DFT results

LuNi2B2C (I4/mmm), (100) surface, 6.9 Å film / PBE / density of states within about 0.2 eV of the Fermi energy: 0.509 states/eV per atom
SnCuO2 (P4mm) / LDA / density of states within about 0.2 eV of the Fermi energy: 0.484 states/eV per atom / mean Fermi velocity ⟨v<sub>F</sub>⟩: 3.074 10⁵ m/s
Al2Cu (P2/m) / PBEsol / density of states within about 0.2 eV of the Fermi energy: 0.289 states/eV per atom
CaFeCoP2 (I-4m2), (100) surface, 3.8 Å film / PBE+D2 (remark: doubtful) / density of states within about 0.2 eV of the Fermi energy: 0.948 states/eV per atom
C49 TiSi2 (Cmcm), (001) surface, 5.3 Å film / PBEsol / density of states within about 0.2 eV of the Fermi energy: 0.509 states/eV per atom
rutile molybdenum(IV) oxide (P4<sub>2</sub>/mnm) / revPBE / density of states within about 0.2 eV of the Fermi energy: 0.297 states/eV per atom
Ag2In3 (P-3m1), (10-10) surface, 4.1 Å film / PBE / density of states within about 0.2 eV of the Fermi energy: 0.580 states/eV per atom
Ag<sub>2</sub>In (R-3m), (11-20) facet, film 7.8 angstroms in thickness / PW91 / density of states within about 0.2 eV of the Fermi energy: 0.331 states/eV per atom
dinickel boride (I4/mcm), (100) facet, film 7.5 angstroms in thickness / LDA / density of states within about 0.2 eV of the Fermi energy: 0.695 states/eV per atom
Mo3CrN4 (P-3m1), (10-10) surface, 4.9 Å film / PBEsol (remark: doubtful) / density of states within about 0.2 eV of the Fermi energy: 0.568 states/eV per atom
WTi<sub>3</sub>C<sub>4</sub> (R-3m) / PBEsol / density of states within about 0.2 eV of the Fermi energy: 0.274 states/eV per atom
C40 tantalum disilicide (P6<sub>2</sub>22), (0001) facet, film 11.0 angstroms in thickness / PBE / density of states within about 0.2 eV of the Fermi energy: 0.734 states/eV per atom
L10 MnGa (P4/mmm), (110) surface, 11.5 Å film / r2SCAN / density of states within about 0.2 eV of the Fermi energy: 0.498 states/eV per atom / spin polarization near E<sub>F</sub>: -36.45 % / maximum local spin moment: 3.692 μB
CoFe (Cmmm), (100) facet, film 4.2 angstroms in thickness / PBE / density of states within about 0.2 eV of the Fermi energy: 1.313 states/eV per atom / spin polarization near E<sub>F</sub>: -78.77 % / maximum local spin moment: 3.031 μB
WMoTe4 (Pm), sheet, 1 layer / vdW-DF-cx / density of states within about 0.2 eV of the Fermi energy: 0.192 states/eV per atom
ScGe (Cmcm) / r2SCAN / density of states within about 0.2 eV of the Fermi energy: 0.459 states/eV per atom / mean Fermi velocity ⟨v<sub>F</sub>⟩: 4.781 10⁵ m/s
copper, (001) thin film, approximately 7 Å thick, with Sn on the outermost Cu sites / PBE+D3(BJ) / density of states within about 0.2 eV of the Fermi energy: 0.280 states/eV per atom
MoP (P63/mmc), (10-10) surface, 5.5 Å film / PBEsol / density of states within about 0.2 eV of the Fermi energy: 0.749 states/eV per atom
BaCuRuAs<sub>2</sub> (I-4m2), (100) facet, film 4.1 angstroms in thickness / PBE / density of states within about 0.2 eV of the Fermi energy: 0.698 states/eV per atom
AlVSe<sub>2</sub>Te<sub>2</sub> (Pm), 2D form, 1L / LDA / density of states within about 0.2 eV of the Fermi energy: 0.505 states/eV per atom / maximum local spin moment: 0.627 μB
LiPd, (11-20) thin film, film thickness ~10 Å / PBE (remark: doubtful) / density of states within about 0.2 eV of the Fermi energy: 0.354 states/eV per atom
B32 LiCd, (111) facet, film 15.3 angstroms in thickness / rSCAN / density of states within about 0.2 eV of the Fermi energy: 0.440 states/eV per atom
ordered W<sub>0.8</sub>Mo<sub>0.2</sub> (R-3m) / PBEsol / density of states within about 0.2 eV of the Fermi energy: 0.493 states/eV per atom
CuCrSe2 (R3m), (11-20) surface, 3.6 Å film / LDA / density of states within about 0.2 eV of the Fermi energy: 0.438 states/eV per atom / maximum local spin moment: 2.826 μB